First-principles data

compound  system  functional  remark  result
bulk GaAs (F-43m) in which 3.12% of the arsenic sites are occupied by oxygen (impurity density 6.9×10²⁰ cm⁻³)  neutral dopants in a periodic supercell, lattice constants fixed at the undoped r2SCAN values, -43m site symmetry  r2SCAN  not checked against measurements  mean nearest-neighbor distance of O 2.169 Å; displacement of O from the lattice site 0.00 Å; mean nearest-neighbor distance of the replaced atom in the undoped host 2.454 Å
O-doped GaN (P63mc, 6.25% of N sites substituted, 2.7×10²¹ cm⁻³)  neutral dopants in a periodic supercell, lattice constants fixed at the undoped r2SCAN values, 3m site symmetry  r2SCAN  not checked against measurements  mean nearest-neighbor distance of O 2.005 Å; shortest nearest-neighbor distance of O 2.004 Å; longest nearest-neighbor distance of O 2.009 Å; displacement of O from the lattice site 0.03 Å; mean nearest-neighbor distance of the replaced atom in the undoped host 1.948 Å